Compound & Symmetry & Theory & Result & experiment \\
\hline
cubic Li$_2$CrO$_4$ & Fd$\bar{3}$m & r2SCAN meta-GGA & density 3.18 g/cm³; energy above competing phases 23 meV/atom; cohesive energy 4.69 eV/atom & Li2CrO4 (phenacite structure, R-3): density 2.426 g/cm³ \\
tetragonal CsTl(BF$_4$)$_2$ & I$\bar{4}$m2 & DFT (PBE) & density 4.02 g/cm³; energy above competing phases 10 meV/atom; cohesive energy 4.88 eV/atom & - \\
monoclinic MoO$_2$ & Pm & DFT (PBEsol) & density 4.86 g/cm³; states at Fermi level 0.21 per eV per atom & MoO2 (rutile-type): density 6.47 g/cm³ \\
monoclinic MoAs$_2$P$_2$ & C2/c & r2SCAN meta-GGA & volume 18.0 Å³ per atom & - \\